Calculated properties

compound; space group; system; method; remark; result
Ca3MgO; Pm-3m; on the lattice of Ba3MgO; r2SCAN+D3(BJ); -; density of states within about 0.2 eV of the Fermi level 0.512 states/eV per atom
Ta3W2Nb; P4/mmm; -; DFT (PBEsol); -; "density of states within about 0.2 eV of the Fermi level 0.945 states/eV per atom; Drude plasma energy (mean over directions) 7.261 eV; Drude plasma energy (in the basal plane) 7.764 eV; Drude plasma energy (along c) 6.134 eV; resistivity times mean free path, ρλ (mean over directions) 5.956 10⁻¹⁶ Ω m²; resistivity times mean free path, ρλ (in the basal plane) 5.181 10⁻¹⁶ Ω m²"
PtGaGe; F-43m; -; vdW-DF3-opt2; -; "density of states within about 0.2 eV of the Fermi level 0.336 states/eV per atom; mean Fermi velocity 9.052 10⁵ m/s"
Co2CuAl5; Pm; -; BEEF-vdW; -; density of states within about 0.2 eV of the Fermi level 0.388 states/eV per atom
Li₃Tl; Fm-3m, cubic; +1% biaxial strain in (111), no Poisson relaxation; DFT (PBEsol); -; "density of states within about 0.2 eV of the Fermi level 0.388 states/eV per atom; mean Fermi velocity 8.503 10⁵ m/s; energy relative to the unstrained cell 0.748 meV/atom; mean in-plane stress, positive in tension 0.641 GPa"
FeSi2; P4/mmm; -2.4% biaxial strain in the (001) plane; DFT (r2SCAN); -; "density of states within about 0.2 eV of the Fermi level 0.348 states/eV per atom; mean Fermi velocity 2.851 10⁵ m/s; energy relative to the unstrained cell 19.26 meV/atom; mean in-plane stress, positive in tension -11.04 GPa"
CuInSn; P42/mmc; on the lattice of AuInSn; hybrid DFT (HSE06); -; density of states within about 0.2 eV of the Fermi level 0.413 states/eV per atom
Pb₂IrO₃; Immm, orthorhombic; -; HSEsol; -; density of states within about 0.2 eV of the Fermi level 0.218 states/eV per atom
CuAu-type NbIr; -; -; HSE12s; -; "density of states within about 0.2 eV of the Fermi level 0.691 states/eV per atom; mean Fermi velocity 7.101 10⁵ m/s"
AlPdAu₆; I4/mmm, tetragonal; -; LAK; -; density of states within about 0.2 eV of the Fermi level 0.274 states/eV per atom
TaNi₅; Cmmm, orthorhombic; -; DFT (PBEsol); -; density of states within about 0.2 eV of the Fermi level 0.806 states/eV per atom
CaScGe₂; Amm2, orthorhombic; -; DFT (r2SCAN); -; "density of states within about 0.2 eV of the Fermi level 0.566 states/eV per atom; mean Fermi velocity 3.739 10⁵ m/s; Drude plasma energy (mean over directions) 3.325 eV; resistivity times mean free path, ρλ (mean over directions) 18.85 10⁻¹⁶ Ω m²"
MnCoNi4; Pmm2; at 20 GPa; rVV10; -; "density of states within about 0.2 eV of the Fermi level 1.454 states/eV per atom; spin polarisation near the Fermi level -9.08 %; largest spin moment on one atom 2.049 μB"
In₂GaTe₂Se; P-3m1, trigonal; (11-20) biaxial strain, ε = +1.5%; DFT (PBEsol); doubtful; density of states within about 0.2 eV of the Fermi level 0.413 states/eV per atom
CuMoF₆; R-3, rhombohedral; -; DFT (r2SCAN); -; "density of states within about 0.2 eV of the Fermi level 0.534 states/eV per atom; spin polarisation near the Fermi level 100 %; largest spin moment on one atom 1.015 μB"
Co₅Ni; P4/mmm, tetragonal; keeping the Rh₅Ni lattice; AM05; -; "density of states within about 0.2 eV of the Fermi level 1.405 states/eV per atom; spin polarisation near the Fermi level -75.01 %; largest spin moment on one atom 1.829 μB"
SrLaPt2Zn2; P-3m1; -; DFT (LDA); doubtful; density of states within about 0.2 eV of the Fermi level 0.555 states/eV per atom
L10 VIr; P4/mmm; -; DFT (PBEsol); -; "density of states within about 0.2 eV of the Fermi level 1.072 states/eV per atom; mean Fermi velocity 4.515 10⁵ m/s"
HfGaGe; Imma, orthorhombic; -; SG4; doubtful: it relaxed to a cell whose proportions differ from the given one's by over 8%; density of states within about 0.2 eV of the Fermi level 0.554 states/eV per atom
MoMnAl; I4mm; -; DFT (r2SCAN); -; "density of states within about 0.2 eV of the Fermi level 0.459 states/eV per atom; mean Fermi velocity 3.590 10⁵ m/s"
alpha-Sn; Fd-3m, cubic; ε_[110] = -2%, uniaxial; DFT (r2SCAN); -; "density of states within about 0.2 eV of the Fermi level 0.033 states/eV per atom; energy relative to the unstrained cell 2.995 meV/atom; uniaxial stress, positive in tension -1.325 GPa"
B2 VRu; Pm-3m; +1% biaxial strain in the (110) plane; MS1; -; "density of states within about 0.2 eV of the Fermi level 1.550 states/eV per atom; mean Fermi velocity 3.181 10⁵ m/s; energy relative to the unstrained cell 1.486 meV/atom; mean in-plane stress, positive in tension 3.578 GPa"
Sr₂Au₃Si; R-3m, rhombohedral; -; optB88-vdW; -; density of states within about 0.2 eV of the Fermi level 0.372 states/eV per atom
CaZnCN; P4/nmm, tetragonal; -; DFT (LDA); -; density of states within about 0.2 eV of the Fermi level 0.234 states/eV per atom